formula  symmetry  system  theory  calculated bandgap [eV]
Ca3PbS4  P4/mmm  at 8 GPa  r2SCAN  0.98